Simulation summary

amorphous InGaZnO_x (In/Ga/Zn molar ratio 1/1/2), O atom (bonded to 1 In and 3 Zn; 3.58 Å from the defect) at interstitial H (charge -1; as H on metal; nearest metals Zn at 1.7 Å, In at 1.9 Å, Zn at 2.3 Å, Zn at 2.9 Å and Ga at 3.1 Å) by r2SCAN meta-GGA (remark: not checked against measurements; a learned potential made the glass; usually not the lowest form at this charge; includes a lasting rearrangement of the glass; without the cell's charged background, about 0.2 eV higher per unit of positive charge; with the core hole its sign may differ) -> initial-state O 1s core-level binding energy shift relative to the O average in the defect-free film -0.32 eV, initial-state O 1s core-level shift (CLS) from the same atom's binding energy in the pristine structure 0.11 eV
Ruddlesden-Popper Ca3Zr2O7, (001) film at -2% biaxial strain, space group Cmc21, the ideal Ruddlesden-Popper cell's axes a ≤ b by DFT (PBEsol) (remark: not checked against measurements) -> length of lattice vector a 3.942 Å, lattice constant b 3.942 Å, unit-cell edge length c 20.066 Å, cell volume per formula unit 155.92 Å³, mean metal–anion–metal bridging angle between octahedra 144.7 degrees
Si-N bond breaking in silicon nitride (modeled by the cluster Si(NHSiH3)2(OH)-NHSiH3) by an aqueous etchant of HF plus HCl, 3 additional explicit water molecules, 1 M preassociated etchant, associative pathway by LC-ωPBE-D3(BJ)/SMD//B3LYP-D4 (remark: this method missed its lab check; in ωB97M-V/SMD it lies below a neighboring minimum, so is no barrier from that side) -> relative Gibbs energy of TS2 (hydrogen transfer, 25 °C, separated reactants as zero) -14.1 kJ/mol
monoclinic HfO2 (P21/c), C on O's site next to interstitial Cu, in its lowest form at each charge by DD-r2SCAN (remark: the supercell may bias an open shell's anisotropy; not checked against measurements) -> minimum principal component of the elastic dipole tensor for q = 0 (positive = expansive) 10.1 eV, intermediate principal elastic dipole component, charge 0 (sign convention: positive = expansive) 12.7 eV, elastic dipole tensor, max. principal value (q = 0, > 0 for expansion) 21.4 eV
CH3C adsorbed on the (100) facet of RuAl with Al as the terminating layer by optB88-vdW//rev-vdW-DF2 (remark: the same calculation in rev-vdW-DF2 missed its lab check) -> formation energy w.r.t. CH4(g) + H2(g) 2.68 eV
amorphous InGaZnO4, In atom (with a share of the trapped electrons; neighbours O at 2.19, 2.25 and 2.28 Å; nearest metal In at 2.80 Å; 1.86 Å from the defect) at an O vacancy (charge 0; the missing O was bonded to 2 In and 1 Ga; nearest metals In at 1.9 Å, In at 1.9 Å, Ga at 3.0 Å, In at 3.1 Å and Ga at 3.5 Å) by r2SCAN meta-GGA (remark: a learned potential made the glass) -> n_s(defect) − n_s(no defect) within the same atom's sphere 0.22
cleavage of the Ga–O bond by aqueous H2PO4⁻ in the Ga(OH)2(H2O)-OGa(OH)2(H2O) cluster model of Ga2O3, alternative path (not the lowest found) with the incoming ligand adding to the metal first, 3 extra explicit waters, 1 M etchant by ωB97M-V/C-PCM//B3LYP-D4 (remark: this method missed its lab check; the metal has fewer neighbors than in many solids, so may react far more easily than its film; the metal may hold too few waters; ωB97M-V's barriers on metals are below measured ones; forms with a further bridge, which can be much lower, were left out) -> effective activation Gibbs energy at 25 °C (maximum rise above the lowest preceding minimum, reactants included) 22.8 kJ/mol
WSi2 (I4/mmm) by r2SCAN meta-GGA -> K_0 234 GPa; vs measured: bulk modulus = 222 GPa
the aqueous reaction H2O + B(OH)2(OB(OH)2) → B(OH)3 + B(OH)3, undissociated molecules at 1 mol/L in pure water, no explicit solvent by DLPNO-CCSD(T)/CBS//B3LYP-D4 plus ωB97M-V/SMD solvation (remark: checked against only a few measurements) -> Gibbs free energy of reaction at 25 °C -17.5 kJ/mol
wurtzite Al0.83Sc0.17N alloyed with La at 2.08% of the cation sites, fully relaxed, one Al39Sc8LaN48 SQS, uniform switching through the layered hexagonal (P6_3/mmc) structure by r2SCAN meta-GGA (remark: the same calculation in r2SCAN+rVV10 missed its lab check; real films switch at far lower fields) -> intrinsic switching field from the maximum slope of the energy path, forward 23.0 MV/cm, intrinsic coercive field from max. dE/dP along the path, backward switching 23.6 MV/cm
the gas-phase addition WOCl4 + H2 → WH(OH)Cl4 by ωB97X-D3(BJ) -> q_Hirshfeld(W) in the first reactant 0.69 e, interatomic distance of the second reactant's H–H bond involved in the reaction 0.76 Å, Mayer bond index of the reacting H–H bond of the second reactant 1.00
ZrIrSi (Pnma), r2SCAN structure, axes b < a < c by r2SCAN + Boltzmann transport with a constant mean free path (remark: not checked against measurements) -> orbital contribution to the transverse MR ratio (3-axis avg., B·λ = 100 T·nm) 1.1 %, orbital contribution to the transverse MR ratio (3-axis avg., B·λ = 1000 T·nm) 34 %, orbital magnetoresistance with field parallel to current (average of three axes, B times mean free path = 100 T nm) 0.77 %, orbital magnetoresistance with field parallel to current (average of three axes, B times mean free path = 1000 T nm) 18 %
As in place of one Rh atom in the top plane of the stepped Rh(211) surface by rev-vdW-DF2 (remark: this method missed its lab check on pure metals) -> substitution energy of As for Rh (As referenced to gas-phase AsH3 minus 3/2 H2, Rh to solid Rh) -3.14 eV, segregation energy relative to the equivalent site 4.5 Å below the surface (negative if this site is favored) -2.39 eV
rock-salt MgO, Hf dopant on a Mg site, in the q = +2 charge state by DFT (PBEsol) -> Hf self-force constant (same in all directions) 27.9 eV/Å²
regular Si-O bond near the interface of nitrided SiO2 on Si(001), 0.9 Å into the amorphous SiO2 from interface 1, total charge 0, reaction: among the atoms of Si-O + H2, a step that breaks H-H and forms Si-H and O-H by HISS (remark: one path at one site in one model; not checked against measurements) -> energy of the reaction-path starting point relative to the neutral site and H2 at infinite separation 0.02 eV, energy of the final state with respect to the neutral site plus free H2 2.40 eV
Ru/Si-terminated CsCl-structured RuSi(110) with adsorbed cyclo[C(CH2CH3)CH2CH2CH2CH2] by rev-vdW-DF2 -> shortest C–Si bond length between adsorbate and surface 1.99 Å, maximum C–C bond distance in the adsorbate 1.56 Å
two-atom system of uncharged Fe and Hg in free space, lowest electronic state found, relative to the separated-atom limit by scalar-relativistic ωB97M-V (remark: not checked against measurements) -> pair interaction energy at an interatomic distance of 0.8 Å 447.9 eV, pair interaction energy at an interatomic distance of 0.9 Å 273.2 eV, pair interaction energy at an interatomic distance of 1 Å 173.5 eV, pair interaction energy at an interatomic distance of 1.1 Å 112.8 eV, pair interaction energy at an interatomic distance of 1.2 Å 74.67 eV, pair interaction energy at an interatomic distance of 1.3 Å 50.25 eV
alpha-quartz SiO2 (P3221), F on O's site next to interstitial F, charge -1, spin 1/2, about C1 symmetry, nucleus: O with 2 Si at 1.60 to 1.63 Å, 1.63 Å from the atom with the most spin by HSE06 hybrid DFT (remark: this charge is never the stable one) -> p contribution to the site's PAW-sphere spin magnetisation 0.018 electrons
Li3Pd (Fm-3m), cell and coordinates from the r²SCAN meta-GGA by LAK + Boltzmann transport with a constant relaxation time (remark: the same calculation in r2SCAN missed its lab check on Hall coefficients for a constant mean free path) -> ordinary low-field Hall coefficient R_H at 295 K (negative for electrons) 0.512 ×10⁻¹⁰ m³/C
gas-phase protolysis IrCp(CO)2 + HCl → IrCl(CO)2 + CpH by transition-state theory with Eckart tunneling on r2SCAN-D4//ωB97X-D3(BJ) (remark: the same calculation in ωB97M-V missed its lab check on rates; a lower saddle may exist) -> log10 of the high-pressure-limit rate constant (cm³ molecule⁻¹ s⁻¹) at 100 °C -28.9, log10 of the high-pressure-limit rate constant (cm³ molecule⁻¹ s⁻¹) at 200 °C -25.7, log10 of the high-pressure-limit rate constant (cm³ molecule⁻¹ s⁻¹) at 300 °C -23.5, log10 of the high-pressure-limit rate constant (cm³ molecule⁻¹ s⁻¹) at 400 °C -22.0
a free-standing (-111) film of 4 cation layers cut from monoclinic (P21/c) Hf0.5Zr0.5O2, Hf and Zr in alternate planes, bare by r2SCAN+rVV10 (remark: not checked against measurements) -> mean effective coordination number CN_eff for cation plane 1 from the top surface and its counterpart from the bottom surface 5.8, mean effective coordination number CN_eff for cation plane 2 from the top surface and its counterpart from the bottom surface 6.8
dissociation of adsorbed AlHCl2 into adsorbed AlCl2 and an adsorbed H atom on Al-terminated γ-TiAl(110) by optB88-vdW//rev-vdW-DF2 (remark: the same calculation in rev-vdW-DF2 missed its lab check) -> activation energy from the adsorbed reactant 0.17 eV, E_TS relative to the gas-phase reactant -1.76 eV
amorphous InGaZnO_x (In/Ga/Zn molar ratio 3/1/1), In atom (bonded to 5 O; to 6 O without the defect; 3.89 Å from the defect) at an O vacancy (charge +2; the missing O was bonded to 2 In and 1 Ga; nearest metals Ga at 1.9 Å, In at 2.2 Å, In at 2.2 Å, In at 3.4 Å and In at 3.8 Å) by r2SCAN meta-GGA (remark: not checked against measurements; a learned potential made the glass; includes a lasting rearrangement of the glass; without the cell's charged background, about 0.2 eV higher per unit of positive charge; with the core hole its sign may differ) -> initial-state In 1s core-level binding energy shift relative to the In average in the defect-free film 0.35 eV, initial-state In 1s core-level shift (CLS) from the same atom's binding energy in the pristine structure 0.19 eV
interstitial C at the coincidence interface of tetragonal MoSi2(110) with Si-terminated 3C-SiC(111), one solute atom per 0.71 nm², matched at 4:9 surface cells, rotated by 0.1°, SiC strained by -2% and -2.3% by RPBE (remark: not checked against measurements; an idealized interface, with no sites tried inside the SiC) -> segregation energy at the most stable site, relative to an interstitial site in bulk MoSi2 (negative = favourable) -4.17 eV